Computed values

Q: What does revTPSS give for MgScIrPt (#216) (remark: doubtful)?
A: The density of states within about 0.2 eV of the Fermi level is 0.339 states/eV per atom.